optB88-vdW//r2SCAN+rVV10 predicts that the reaction O-H* + ZrCp(NMe2)3 → O-Zr(C5H5)(NMe2)2* + HNMe2 (ZrCp(NMe2)3 = (cyclopentadienyl)tris(dimethylamido)zirconium) at a full inhibitor layer of (dimethylamino)trimethylsilane (bound by SiMe3(NMe2) + H* → SiC3H9* + C2H7N; 2.5 per nm²) on amorphous HfO2 surface with an OH density of 6.7 nm⁻² (1.19 nm² cell) (remark: not checked against measurements; a surface atom is drawn up, over an unknown barrier; one patch of a glass that a learned potential made; other bonds change too) has a reaction energy including product desorption, relative to the separated reactants of -0.13 eV.